Computed values

Ir(001) on MgCO3(10−14) (calcite structure) by r²SCAN+rVV10 => equilibrium interfacial distance d_0 2.05 Å
Os(0001) on Si2N2O(010) (sinoite structure) by r²SCAN+rVV10 => equilibrium interfacial distance d_0 1.87 Å
TiB(101) covered by Ni(001) by r²SCAN+rVV10 => equilibrium interfacial distance d_0 1.19 Å
C49-type TiSi₂(001) covered by Be(0001) by r²SCAN+rVV10 => equilibrium interfacial distance d_0 1.81 Å